Computed values

DFT (r2SCAN) gives indium phosphide in P6_3mc, hexagonal (wurtzite structure, in shear on (0001) along [2-1-10], other stresses relaxed) a stiffness of the softest long-wavelength acoustic wave (at 28% shear strain) of 5.0 GPa.
binary-encounter-Bethe (BEB) theory on G0W0 levels//ωB97X-D3(BJ) gives gaseous LaMe3 (name: trimethyllanthanum) (remark: not checked against measurements) an electron-impact ionization rate coefficient (Maxwellian electrons, kT = 2 eV) of 1.3e-15 m³/s, an electron-impact ionization rate coefficient (Maxwellian electrons, kT = 3 eV) of 7.6e-15 m³/s, an electron-impact ionization rate coefficient (Maxwellian electrons, kT = 5 eV) of 3.7e-14 m³/s and an electron-impact ionization rate coefficient (Maxwellian electrons, kT = 10 eV) of 1.6e-13 m³/s.